DFT results

Task: estimate the HSE06 hybrid DFT result for MnCdV₂O₇ in C2, monoclinic (remark: doubtful: it includes the strain energy of another functional's geometry).
Answer: energy of mixing from Mn2V2O7 and Cd2V2O7 in the C2/m structure -2.578 meV/atom